Calculations on hexagonal LiAlO2 (P63mc, No. 186) with HSE06 yield a computed minimum direct energy gap of 8.44 eV.
With HSE06, we obtain for trigonal ZnGaSbTe (P3m1, No. 156) a computed minimum direct energy gap of 0.82 eV.
With HSE06, we obtain for trigonal PbCdTeO6 (P312, No. 149) a computed minimum direct energy gap of 2.53 eV.
Calculations on Sc3CNCl2 (R3m) with HSE06 yield a computed minimum direct energy gap of 1.49 eV.
Calculations on trigonal KDy(SO4)2 (P-3m1, No. 164) with HSE06 (remark: 4f levels left out) yield a computed minimum direct energy gap of 7.25 eV.
Calculations on orthorhombic PuSI (Pmmn, No. 59) with r²SCAN+rVV10 yield a computed minimum direct energy gap of 0.17 eV.
With HSE06, we obtain for rhombohedral Sr2Y2As3Cl (R-3m, No. 166) a computed minimum direct energy gap of 1.50 eV.
Calculations on cubic CsK2Sb (Fm-3m, No. 225) with HSE06 yield a computed minimum direct energy gap of 1.61 eV. In the lab, it shows a band gap of 1.0 eV (cubic, AlCu2Mn type, p-type).